Simulation summary

[r²SCAN+rVV10] polar o-phase (Pca21) HfO2 (101) film with 12 layers of metal ions and vacuum on both sides, polar axis along c, 3 H2O adsorbed on each surface and 1 H⁺ transferred from the positive to the negative surface per 36 Å² cell (remark: not checked against measurements): CN_eff (cation layer 7 from the polarization's positive face) = 6.8, CN_eff (cation layer 8 from the polarization's positive face) = 6.8, CN_eff (cation layer 9 from the polarization's positive face) = 6.8, CN_eff (cation layer 10 from the polarization's positive face) = 6.8, CN_eff (cation layer 11 from the polarization's positive face) = 6.9, CN_eff (cation layer 12 from the polarization's positive face) = 6.2